the aqueous oxidation of the Si-Si bond of SiHF-Si on an edge of a ten-atom cage cut from silicon and capped with H, as on a (100) face (a cluster model of silicon) by H2O2 (3 further explicit waters, etchant at 1 mol/L, multistep oxidation) was studied in LC-ωPBE-D3(BJ)/SMD//B3LYP-D4 (remark: this method missed its lab check; the change with temperature is unreliable), where its base-10 logarithm of the per-bond Eyring rate in s⁻¹ at 80 °C and an etchant concentration of 1 mol L⁻¹ equals -4.9. single Pt atom on free-standing ML 1H-WSe2 with one empty Se column was studied in r2SCAN+rVV10 (remark: this method missed its lab check), where its Eb at the lowest-energy site, relative to the free atom (positive = bound) equals 5.56 eV, its energy relative to bulk Pt at its deepest site equals 0.55 eV and its energy at the most stable site relative to an adatom on the pristine sheet equals -2.87 eV. An O atom (bonded to 2 In and 3 Zn; 2.65 Å from the defect) at interstitial H (charge +1; as a hydroxyl; nearest metals Zn at 2.5 Å, In at 2.6 Å, Zn at 2.6 Å, Zn at 2.6 Å and Zn at 2.6 Å) in amorphous In-Zn oxide (In:Zn = 1:3) was studied in DFT-r2SCAN (remark: not checked against measurements; a learned potential made the glass; without the cell's charged background, about 0.2 eV higher per unit of positive charge; with the core hole its sign may differ), where its initial-state contribution to the O 1s binding energy shift from the average over O atoms in the defect-free film equals 0.24 eV and its initial-state O 1s core-level binding energy shift relative to the same atom in the defect-free structure equals -0.01 eV. the gas-phase reaction AlH2(dmap) → AlH(CH3N(CH3)CH2CH(CH2)O) + H2 (dmap: 1-dimethylamino-2-propoxide) was studied in PBE0-D3(BJ) (remark: the same calculation in ωB97M-V missed its lab check on main-group barriers), where its ΔH‡_298 (single step) equals 240.7 kJ mol⁻¹ and its Eyring activation entropy at 298 K and 1 bar (single step) equals -21 J/(mol K). the molecular O2 interstitial defect in amorphous GaZnO (Ga/Zn = 2/1) (in the configuration beside a void that for defect charge 0 is triplet-state O2, one oxygen atom having a 2.44 Å bond to zinc and the other no bond to a metal) was studied in DD-PBE0 (remark: a learned potential made the glass; not checked against measurements, and a related check on crystals missed; one site in one model), where its transition level (0/2-) below Ec equals 1.37 eV, its acceptor level (0/-) below Ec equals 1.45 eV and its double acceptor level (-/2-) below Ec equals 1.28 eV. the N–Se pair (neutral atoms, isolated) (b = 0 trajectory on the lowest electronic state found, as a function of relative translational energy) was studied in scalar-relativistic Hartree-Fock (remark: not checked against measurements), where its internuclear separation at closest approach for E = 1 eV equals 1.450 Å, its internuclear separation at closest approach for E = 3 eV equals 1.359 Å, its internuclear separation at closest approach for E = 10 eV equals 1.211 Å, its internuclear separation at closest approach for E = 30 eV equals 1.041 Å, its internuclear separation at closest approach for E = 100 eV equals 0.821 Å and its internuclear separation at closest approach for E = 300 eV equals 0.594 Å. Within HSE06 on r2SCAN geometries, an O atom (bonded to 2 In, 1 Ga and 1 Zn; 3.76 Å from the defect) at interstitial H (charge +1; as a hydroxyl; nearest metals Zn at 2.3 Å, In at 2.3 Å, Zn at 2.4 Å, Ga at 2.7 Å and Zn at 3.0 Å) in a-InGaZnO (In:Ga:Zn = 2:1:3) (remark: such values missed their lab check; a learned potential made the glass) is found to have a C_Q(¹⁷O) of 3.17 MHz. hydrogen interstitial near the interface between orthorhombic Hf0.5Zr0.5O2(100) and amorphous SiO2 (1.4 Å from interface 2 in a-SiO2, bonded to 1 O for q = +1 and to 1 Hf + 1 Zr for q = -1) was studied in DFT-r2SCAN (remark: one site in one model; its depth differs with its charge; the same calculation in HSE06 missed its lab check), where its (+1/-1) charge transition level above the VBM of orthorhombic Hf0.5Zr0.5O2 equals 3.82 eV. Within r2SCAN+rVV10, the reaction SiH2CH3* + H* → SiH2* + CH4(g) (elimination from an adsorbed fragment; the group's CH3 leaves with the other site's H) at neighbouring atoms of two dimers in one row (Si-SiH2CH3 and Si-H) on otherwise H-terminated Si(001)-(2×1) (surface cell area 2.36 nm²) (remark: not checked against measurements) is found to have a reaction energy to infinitely separated products (best site among those sampled) of 1.01 eV. A N_i center in LuSi (Cmcm) was studied in RPBE (remark: not checked against measurements), where its formation energy above that of the most favorable N site, at the Lu-rich extreme where the formation energy of a native defect falls to zero equals 0.72 eV, its formation energy above that of the most favorable N site, at the Si-rich extreme where the formation energy of a native defect falls to zero equals 0.00 eV and its ΔEf relative to the most stable N site (midpoint chemical potentials) equals 0.00 eV. Within r2SCAN+rVV10//rev-vdW-DF2, IrF2(ads) on Ir(211) (remark: the same calculation in rev-vdW-DF2 missed its lab check; some starts fell apart, so it may be short-lived) is found to have a formation energy with Ir(s), HF(g) and H2(g) as reference states of -0.10 eV. Within rev-vdW-DF2, Al(CH3)3(ads) on (Al,Sc)-terminated Al3Sc(111) (Sc precoverage = 10.3 atoms/nm²) (1.16 nm² surface supercell) (remark: the surface itself rearranges; the program warned about an electronic state) is found to have a Bader net charge Q_ads of -1.66 e, an adsorption-induced work function change of -0.51 eV and a largest harmonic frequency of the adsorbed species of 2997 1/cm. *CH3C(C)NCHC → *CH2C(C)NCHC + *H over Ni(111) was studied in harmonic transition-state theory on RPBE//rev-vdW-DF2, where its log10(kf/s⁻¹) at 200 °C equals -4.3, its log10(kf/s⁻¹) at 300 °C equals -1.5, its log10(kf/s⁻¹) at 400 °C equals 0.5 and its log10 of the backward rate constant in site⁻¹ s⁻¹ at 300 °C and unit coverages equals 8.1. Within DFT-r2SCAN, an O atom (bonded to 2 In and 1 Zn; 2.87 Å from the defect) at interstitial H (charge -1; as H on metal; nearest metals Zn at 1.7 Å, Ga at 1.9 Å, Zn at 2.6 Å, Ga at 2.9 Å and In at 3.0 Å) in a-InGaZnO (In:Ga:Zn = 1:2:1) (remark: not checked against measurements; a learned potential made the glass; usually not the lowest form at this charge; includes a lasting rearrangement of the glass; without the cell's charged background, about 0.2 eV higher per unit of positive charge; with the core hole its sign may differ) is found to have an initial-state contribution to the O 1s binding energy shift from the average over O atoms in the defect-free film of -0.29 eV and an initial-state O 1s core-level binding energy shift relative to the same atom in the defect-free structure of -0.25 eV. the Σ5 (210)[001] symmetric tilt grain boundary in diamond-cubic Ge was studied in DFT-HSE06 (remark: not checked against measurements), where its grain-boundary energy, γGB equals 0.347 J/m². Within RPA@PBEsol//r2SCAN+rVV10, SiCl4 adsorbed on α-cristobalite SiO2(101) with 4.9 single silanols per nm² (coverage 0.61 per nm², intact) (remark: not checked against measurements) is found to have a ΔE_ads (negative means binding) of -0.30 eV. Within PBE0-D3(BJ)//ωB97X-D3(BJ), the gas-phase ion-pair formation e⁻ + C2H5Cl → C2H5⁺ + Cl⁻ + e⁻ (parent molecule: chloroethane) (remark: not checked against measurements) is found to have a thermochemical onset at 0 K of 8.18 eV. Within HSE06 (partly with r2SCAN force constants) + T-matrix and Boltzmann transport, N on O's site in ZnInGaO4 (R3m) (ordered model, (3 Ga + 1 Zn)-coordinated O site, charge -1, no free-carrier scattering, averaged over directions) (remark: the same calculation in r2SCAN missed its lab check on dopants that give free carriers; the defect's scattering is probably a little low; the real, disordered material conducts heat much less well) is found to have a defect concentration nd that lowers κL by 10% at 300 K of 3.1e+20 per cm³. An Ag_Ga center in wurtzite GaN (P6_3mc) (net spin moment: 2 μB for charge 0, 1 μB for charge -1) was studied in DFT-r2SCAN (remark: from an extrapolated curve; such barriers missed their lab check, and real ones can be far lower), where its classical barrier for electron capture at charge state 0 (configuration-coordinate diagram) equals 0.81 eV and its classical h⁺ capture barrier (CCD curve crossing, q_initial = -1) equals 0.26 eV. Al on Ti's site in a stack of amorphous SiO2 between TiN(001) electrodes with 1.7 more O per nm² (in the electrode's outer plane at interface 1, at a site bonded to 5 N, 8.6×10¹³ per cm²) was studied in DFT-r2SCAN (remark: one site in one model; not checked against measurements), where its E_f(EF = electrode Fermi level) vs. fcc Al and hcp Ti equals 1.84 eV. the F–Al pair (neutral atoms, isolated) (b = 0 trajectory on the lowest electronic state found, as a function of relative translational energy) was studied in scalar-relativistic MP2 (remark: not checked against measurements), where its internuclear separation at closest approach for E = 1 eV equals 1.188 Å, its internuclear separation at closest approach for E = 3 eV equals 1.156 Å, its internuclear separation at closest approach for E = 10 eV equals 1.074 Å, its internuclear separation at closest approach for E = 30 eV equals 0.946 Å, its internuclear separation at closest approach for E = 100 eV equals 0.745 Å and its internuclear separation at closest approach for E = 300 eV equals 0.505 Å. One Xe atom in amorphous silicon oxycarbide with 9% C and no H (modelled as Si42C10O64) (at one cell's bottleneck, in a ring of 10 Si, 1 C and 9 O atoms, centred 2 Å from the nearest atom of the undisturbed glass, closest contact Xe to O 2.75 Å) was studied in PBE0-D3(BJ) on r2SCAN+rVV10 geometries (remark: not checked against measurements; the glass is a bond-switching model), where its gas permeation barrier, taken as the maximum insertion energy along the easiest path through the glass with respect to the free gas equals 1.89 eV and its activation energy for diffusion, from the most stable site to the top of the easiest path through the glass equals 2.36 eV. the gas-phase dissociative ionization e⁻ + Sn(OH)(OiPr) → Sn(OH) + OiPr⁺ (rearranged) + 2 e⁻ was studied in CCSD(T)//ωB97X-D3(BJ) (remark: not checked against measurements), where its thermochemical onset at 0 K equals 9.38 eV. the gas-phase dissociative electron attachment e⁻ + ZnMe(iPr) → Zn(iPr)⁻ + CH3 was studied in CCSD(T)//ωB97X-D3(BJ) (remark: not checked against measurements), where its thermochemical onset at 0 K equals 2.25 eV.